Simulation summary

According to HSE12, ZnMg$_{11}$Ba in #2 has a density of states within about 0.4 eV of the Fermi energy of 0.368 states/eV per atom.
According to GGA-PBEsol, Ta3Ru3GeSi2 in P-62m has a ΔH$_{f}$ of -0.6 eV per atom.
According to BLYP, WInO4 in P21/c has a density of states within about 0.4 eV of the Fermi energy of 0.398 states/eV per atom.
According to MGGAC, a Ga$_{2}$Zn$_{4}$Y(110) slab in #65 (11.6 Å film) has a density of states within about 0.2 eV of the Fermi energy of 0.329 states/eV per atom.